Calculated properties

crystal	symmetry	method	result
hexagonal Zr2TiC	P-6m2	GGA-PBEsol	density of states within about 0.2 eV of the Fermi level 0.637 states/eV per atom; shear modulus (Hill average) 59.29 GPa; Young's modulus (Hill average) 153.4 GPa; elastic constant C11 249.9 GPa; elastic constant C12 92.18 GPa; elastic constant C13 62.91 GPa
orthorhombic In2Ga4AlSb7	Imm2	r²SCAN	energy of formation -0.23 eV per atom